First-principles data

gaseous Ta(SiH3)F4, name: tetrafluoro(silyl)tantalum by ωB97X-D3(BJ) => maximum F–Ta–Si valence angle 114 degrees